Calculated properties

Formula, Space group, System, Functional, Calculated bandgap [eV], experimental value
LiCa₂AgCl₆, R3, -, PBEsol0+SOC, 5.85, -
BaMgPF, P4/nmm, -, DFT-HSE06, 2.47, -
cubic CdS, F-43m, +1% [110] uniaxial strain, DFT (LDA), 0.78, "unstrained CdS (zincblende, F-43m): band gap = 2.4 eV (300 K, direct)"
PbSc₂RuO₆, R3, +1% (0001) biaxial strain, DFT (LDA), 0.00, -
Sc₂InN₃, Immm, under an applied pressure of 5 GPa, DFT-PBEsol, 1.05, -
Sn₃GeS₂Se₆, P3m1, +0.8% (0001) biaxial strain, HSE06+D3(BJ), 0.77, -
LiRhNiIn, F-43m, -, r²SCAN+rVV10, 0.00, -
Cs2PdSe2, Immm, -, r²SCANh, 1.77, -
SnGe₃Se₈, P-4, -, evGW0@r²SCAN, 2.61, -
GaAl₄N₂P₃, I-4m2, "-3.6% equibiaxial strain in (001), other strain components zero", DFT-PBEsol, 0.00, -
Cs₂Ag₂SeTe, P4mm, -, HLE17, 1.85, -
Pb₃Ge₅, Pmm2, same cell size and shape as Sn₃Ge₅, DFT-HSE06, 0.00, -
Na2Mg2SbP, P4mm, 1 + 1 superlattice, DFT-HSE06, 1.47, -
CuHfAs₂, R-3m, -, DFT-HSE06, 0.00, -
Pt₂SiGe₃, P3m1, -, HSE03, 0.00, -
Ba₄Zn₂Bi₃P, Cm, -, DFT-PBEsol, 0.27, -